DFT results

Formula & Case & Method & Remark & Result \\
\hline
the reaction Ru(PhEt)(chd)* → Ru(cyclo[C(CH2CH2)CHCHCHCHCH])(chd)* + H* on Ru(10-15) precovered with 5.9 CO per nm² & 1.69 nm² cell, PhEt: ethylbenzene, chd: 1,3-cyclohexadiene & harmonic transition-state theory on optB88-vdW//rev-vdW-DF2 & the same calculation in rev-vdW-DF2 missed its lab check on clean surfaces' barriers; may be too fast, as any rise to the separated fragments isn't counted & log10 of the reaction probability per collision from the gas (300 °C, if the layer doesn't block it) 0.0 \\
the reaction IrCl(CO)3* → IrCl(CO)2* + CO* on Ir(111) precovered with 21.3 B per nm² & 1.03 nm² cell & harmonic transition-state theory on rev-vdW-DF2 & this method missed its lab check on clean surfaces' barriers; the barrier may be too high, as the path starts above the reactants' lowest state; the search may have missed a lower arrangement of the layer; may be too fast, as any rise to the separated fragments isn't counted & log10 of the reaction probability per collision from the gas (300 °C) 0.0 \\
reaction Rh(acac)(cod)* → Rh(cyclo[CH2CH2CHCHCH2CHCHCH])(acac)* + H* on Rh(111) precovered with 5.1 O per nm² & 1.57 nm² cell, acac: acetylacetonate, cod: 1,5-cyclooctadiene & harmonic transition-state theory on optB88-vdW//rev-vdW-DF2 & the same calculation in rev-vdW-DF2 missed its lab check on clean surfaces' barriers; any barrier to entering the layer is left out; may be too fast, as any rise to the separated fragments isn't counted & log10 of the reaction probability per collision from the gas (300 °C, if the layer doesn't block it) 0.0 \\
the reaction Mo(CH2CHCH2)Cp(CO)2* → Mo(CH2CHCH2)(CO)2* + (Cp)* on Mo(321) precovered with 10.8 NH per nm² & 1.67 nm² cell & harmonic transition-state theory on rev-vdW-DF2 & this method missed its lab check on clean surfaces' barriers; the path may rise further; only an estimate, as no saddle converged; may be too fast, as any rise to the separated fragments isn't counted & log10 of the reaction probability per collision from the gas (300 °C, if the layer doesn't block it) -16.2 \\
Mo(C6H6)2* → Mo(C6H6)* + C6H6* on tetragonal MoSi2(112) (Si-terminated) with 19.4 Mo/nm² preadsorbed & slab cell with a surface area of 1.65 nm² & harmonic transition-state theory on rev-vdW-DF2 & this method missed its lab check on clean surfaces' barriers; the barrier may be far too high, as the path may not begin at the reactant's lowest pose; the surface itself rearranges; only an estimate, as no saddle converged; may be too fast, as any rise to the separated fragments isn't counted & log10 of the reaction probability per collision from the gas (300 °C) 0.0 \\
dissociation of adsorbed SiH3Cl into SiH2Cl* and H* on Si-terminated CoSi2(111) bearing 1.3 ⁱPr-amd per nm² & 1.49 nm² cell, iPr-amd: N,N'-diisopropylacetamidinate & harmonic transition-state theory on RPBE//rev-vdW-DF2 & any barrier to entering the layer is left out; DFT didn't follow the whole path & log10 of the reaction probability per collision from the gas (300 °C, if the layer doesn't block it) -16.2 \\